Computed values

With r2SCAN, we obtain for Ir4Ge5 (P-4c2) a calculated minimum direct band gap of 0.33 eV and a calculated energy gap including spin-orbit interaction of 0.20 eV.

With r2SCAN, we obtain for HfNi₂Si (#194) an abs(CQ) for Hf of 1029 MHz, a frequency of the uppermost Hf NQR line of 221 MHz, a principal EFG component Vzz at the Si site of 4.36 ×10²¹ V/m² and an EFG asymmetry (Si) of 0.00.